DFT results

Mn2ZrGa (Fm-3m) was studied in DFT-r2SCAN, where its ρ equals 7.06 g cm⁻³, its ΔE vs. competing phases equals 177 meV/atom, its cohesive energy (E_coh) equals 3.93 eV atom⁻¹ and its density of states at the Fermi energy equals 0.67 per eV per atom.